We ran r2SCAN on an O atom (bonded to 3 In and 1 Zn; 3.43 Å from the defect) at an O vacancy (charge +2; the missing O was bonded to 1 In and 2 Ga; nearest metals Ga at 2.2 Å, In at 2.5 Å, Ga at 2.7 Å, Ga at 3.2 Å and In at 3.7 Å) in non-crystalline InGaZnO4 formed by cooling at 3 kelvin per picosecond (remark: not checked against measurements; a learned potential made the glass; includes a lasting rearrangement of the glass; without the cell's charged background, about 0.2 eV higher per unit of positive charge; with the core hole its sign may differ) and found that its initial-state oxygen 1s core-electron binding energy minus its mean value in the film without defects is 0.31 eV and its O 1s binding energy shift in the initial-state approximation, relative to the same atom without the defect is 0.15 eV.